DFT results

At the r²SCAN level, PtK2S2 [Immm] (+3% biaxial (010) strain at constant perpendicular cell length) shows a lowest zone-center optical phonon frequency (negative if imaginary) of 79.03 cm-1, an average electronic part of the relative permittivity of 4.969 and a zero-frequency electronic refractive index (directional average) of 2.229.
According to PET-OMat-S (machine-learned potential), PtNb2V [P42/mmc] has an enthalpy of formation of -0.35 eV/atom.
According to HSE06, ordered Al0.5Ga0.5P0.375As0.5Sb0.125 [Pm] has an atomic volume of 22.7 A^3/atom.
At the GGA-PBEsol level, MnCuAs [P4/nmm] (biaxially strained by -3% in the (001) plane) (remark: not the ground state) shows a strain perpendicular to the (001) plane of 2.389 %.
According to r²SCAN, Ni2CuAl3 [Cmmm] has an atomic volume of 12.1 A^3/atom.
According to r2SCAN+D3(BJ), NbBTe [R-3m] has a mass per unit volume of 7.621 g/cm³, an average nearest-neighbour interatomic distance of 2.381 Å, a lattice parameter along the a axis of 3.311 Å, a unit cell dimension c of 31.85 Å and a mean Te-site bond distance (CN = 3) of 2.800 Å.
At the GGA-PBEsol level, Mn2Ni3Y [P6/mmm] shows a bulk modulus B0 of 124 GPa.
At the r²SCAN level, NiAgP [I4/mmm] shows a c-axis resistivity scaling figure of merit (ρ0λ) of 38.20 10⁻¹⁶ Ω m².
According to PET-OMat-S (machine-learned potential), Zn2AuPtSr2Si4 [C222] has an atomic volume of 19.1 A^3/atom.
At the SCAN level, calcium metaniobate [C2/m] shows a calculated band gap of 4.09 eV.
At the HSE06 level, IrSbTe [P213] shows an atomic volume of 21.9 A^3/atom.
At the WC level, antiperovskite AlSc3C [Pm-3m] (remark: doubtful: the average over energy may be far from the value at the Fermi level itself, and can even change the other way) shows a density of electronic states g(E) within roughly 0.4 eV on either side of the Fermi level of 0.448 states/eV per atom.